Simulation summary

| formula | symmetry | functional | result |
|---|---|---|---|
| Na₂PtAs₂ | P2₁/c, No. 14 | r²SCAN | ρ 6.49 g/cm³; energy relative to the most stable decomposition products -46 meV per atom; energy of cohesion 3.36 eV atom⁻¹ |
| PtAuF₆ | P1̄, No. 2 | r²SCAN | ρ 7.54 g/cm³; energy relative to the most stable decomposition products 8 meV per atom; energy of cohesion 3.10 eV atom⁻¹ |
| La₂GeI₂ | R3̄m, No. 166 | r²SCAN | ρ 5.13 g/cm³; energy relative to the most stable decomposition products -25 meV per atom; energy of cohesion 4.36 eV atom⁻¹ |
| MnMoTeBr₃ | Pm, No. 6 | r2SCAN+U+rVV10 | ρ 5.04 g/cm³ |